{"compound": "O48 Sb1 Sn15 Tc1 Zr7", "space_group": "P1", "method": "DFT-r2SCAN", "mass density [g/cm³]": 6.43, "E_coh [eV atom⁻¹]": 5.52}
{"compound": "uzonite (tetraarsenic pentasulfide)", "method": "r²SCAN+rVV10", "mass density [g/cm³]": 3.36, "energy relative to competing phases [meV atom⁻¹]": 9, "E_coh [eV atom⁻¹]": 3.23, "experiment": "density = 3.385 g/cm³ (uzonite)"}
{"compound": "Fe12 O32 P7 Si1", "space_group": "P1", "method": "r²SCAN+U", "mass density [g/cm³]": 3.94, "energy relative to competing phases [meV atom⁻¹]": 15}
{"compound": "SrAl2Te4", "space_group": "I422", "method": "DFT-r2SCAN", "mass density [g/cm³]": 4.57, "energy relative to competing phases [meV atom⁻¹]": 13, "E_coh [eV atom⁻¹]": 3.58}
{"compound": "ordered Li2PdSn0.5Ge0.5", "space_group": "R3m", "method": "r²SCAN+rVV10", "mass density [g/cm³]": 6.14, "energy relative to competing phases [meV atom⁻¹]": 7, "E_coh [eV atom⁻¹]": 3.42, "electronic density of states at the Fermi level N(E_F) [per eV per atom]": 0.34}
{"compound": "Bi1 Co2 Fe2 Ga1", "space_group": "P-6", "method": "DFT-r2SCAN", "mass density [g/cm³]": 8.85, "energy relative to competing phases [meV atom⁻¹]": 269, "E_coh [eV atom⁻¹]": 3.90, "electronic density of states at the Fermi level N(E_F) [per eV per atom]": 0.40}
{"compound": "N6 Ti2 W3", "space_group": "P63/mcm", "method": "DFT-r2SCAN", "mass density [g/cm³]": 10.70, "energy relative to competing phases [meV atom⁻¹]": -21, "E_coh [eV atom⁻¹]": 6.71, "electronic density of states at the Fermi level N(E_F) [per eV per atom]": 0.11}
{"compound": "Cu12Ga3Al", "space_group": "Im-3m", "method": "DFT-r2SCAN", "mass density [g/cm³]": 8.55, "energy relative to competing phases [meV atom⁻¹]": 11, "E_coh [eV atom⁻¹]": 3.80, "electronic density of states at the Fermi level N(E_F) [per eV per atom]": 0.29}
{"compound": "actinium(III) iodide", "space_group": "P63/m", "method": "r²SCAN+rVV10", "mass density [g/cm³]": 6.03, "energy relative to competing phases [meV atom⁻¹]": -307, "E_coh [eV atom⁻¹]": 3.89}
{"compound": "Be1 Cd1 Te4 Zn2", "space_group": "I-42m", "method": "r²SCAN+rVV10", "mass density [g/cm³]": 5.65, "energy relative to competing phases [meV atom⁻¹]": 9, "E_coh [eV atom⁻¹]": 2.81}
{"compound": "As4 Mn3", "space_group": "C2/m", "method": "DFT-r2SCAN", "mass density [g/cm³]": 6.09, "energy relative to competing phases [meV atom⁻¹]": 66, "E_coh [eV atom⁻¹]": 3.34, "electronic density of states at the Fermi level N(E_F) [per eV per atom]": 0.28}
{"compound": "AlN", "space_group": "Pm-3n", "method": "DFT-r2SCAN", "mass density [g/cm³]": 2.70, "energy relative to competing phases [meV atom⁻¹]": 134, "E_coh [eV atom⁻¹]": 5.69, "experiment": "AlN (P63mc): density = 3.255 g/cm³, cohesive energy = 5.76 eV per atom (heats of formation)"}
{"compound": "PmCdF5", "space_group": "P-1", "method": "r²SCAN+rVV10", "mass density [g/cm³]": 6.62, "energy relative to competing phases [meV atom⁻¹]": 14}
{"compound": "Al8 C1 N4 O4", "space_group": "P1", "method": "DFT-r2SCAN", "mass density [g/cm³]": 3.06, "energy relative to competing phases [meV atom⁻¹]": 29, "E_coh [eV atom⁻¹]": 6.01}
{"compound": "B4 Hf3 In2", "space_group": "P-3m1", "method": "DFT-r2SCAN", "mass density [g/cm³]": 10.57, "energy relative to competing phases [meV atom⁻¹]": 74, "E_coh [eV atom⁻¹]": 6.14, "electronic density of states at the Fermi level N(E_F) [per eV per atom]": 0.43}
{"compound": "Co4 Mn2 Nb1 Sn4", "space_group": "P4/mmm", "method": "DFT-r2SCAN", "mass density [g/cm³]": 7.37, "energy relative to competing phases [meV atom⁻¹]": 261, "E_coh [eV atom⁻¹]": 3.98, "electronic density of states at the Fermi level N(E_F) [per eV per atom]": 0.50}
{"compound": "tungsten monophosphide", "space_group": "I41md", "method": "DFT-r2SCAN", "mass density [g/cm³]": 12.09, "E_coh [eV atom⁻¹]": 5.94, "electronic density of states at the Fermi level N(E_F) [per eV per atom]": 0.469, "experiment": "WP (MnP type, Pnma): density = 12.06 g/cm³ (direct density measurement)"}
{"compound": "Ca1 Si8 Te24 Y7", "space_group": "R3", "method": "r²SCAN+rVV10", "mass density [g/cm³]": 5.00, "energy relative to competing phases [meV atom⁻¹]": 27, "E_coh [eV atom⁻¹]": 4.15, "electronic density of states at the Fermi level N(E_F) [per eV per atom]": 0.31}
{"compound": "Ba2Sr2AuBi2", "space_group": "R-3m", "method": "r²SCAN+rVV10", "mass density [g/cm³]": 6.60, "energy relative to competing phases [meV atom⁻¹]": 78, "E_coh [eV atom⁻¹]": 3.45, "electronic density of states at the Fermi level N(E_F) [per eV per atom]": 0.72}
{"compound": "In2 Rh1", "space_group": "Cmcm", "method": "DFT-r2SCAN", "mass density [g/cm³]": 9.06, "energy relative to competing phases [meV atom⁻¹]": 70, "E_coh [eV atom⁻¹]": 3.78, "electronic density of states at the Fermi level N(E_F) [per eV per atom]": 0.32}
{"compound": "Al2 Ga1 Se3", "space_group": "C2/c", "method": "r²SCAN+D4", "mass density [g/cm³]": 3.99, "energy relative to competing phases [meV atom⁻¹]": 42}
{"compound": "Al2 Li1 Ru1", "space_group": "Fm-3m", "method": "DFT-r2SCAN", "mass density [g/cm³]": 5.01, "energy relative to competing phases [meV atom⁻¹]": 63, "E_coh [eV atom⁻¹]": 4.28, "electronic density of states at the Fermi level N(E_F) [per eV per atom]": 0.36}
{"compound": "SnGe2O4", "space_group": "Pbam", "method": "DFT-r2SCAN", "mass density [g/cm³]": 5.63, "energy relative to competing phases [meV atom⁻¹]": 79, "E_coh [eV atom⁻¹]": 4.70}
{"compound": "Al4 B32 Ba1 Ge2 W30", "space_group": "Cmmm", "method": "DFT-r2SCAN", "mass density [g/cm³]": 13.34, "energy relative to competing phases [meV atom⁻¹]": 45, "E_coh [eV atom⁻¹]": 7.02, "electronic density of states at the Fermi level N(E_F) [per eV per atom]": 0.29}